Calculated properties

zinc-blende GaP (F-43m), N on P's site next to O on P's site, charge -1
functional: r2SCAN
remark: such values missed their lab check, which had only other elements; one k-point can split like atoms by about 0.3 eV
initial-state shift in P 2p core-electron binding energy (ΔCEBE) from its perfect-crystal value, for a single atom 3.5 Å from the defect center: -0.50 eV
initial-state shift in Ga 2p core-electron binding energy (ΔCEBE) from its perfect-crystal value, for a single atom 3.8 Å from the defect center: -0.08 eV
initial-state shift in Ga 2p core-electron binding energy (ΔCEBE) from its perfect-crystal value, for a single atom 3.9 Å from the defect center: -0.37 eV
initial-state shift in P 2p core-electron binding energy (ΔCEBE) from its perfect-crystal value, for a single atom 4.1 Å from the defect center: -0.22 eV
initial-state shift in Ga 2p core-electron binding energy (ΔCEBE) from its perfect-crystal value, for a single atom 4.1 Å from the defect center: -0.01 eV
initial-state shift in Ga 2p core-electron binding energy (ΔCEBE) from its perfect-crystal value, for a single atom 4.3 Å from the defect center: -0.48 eV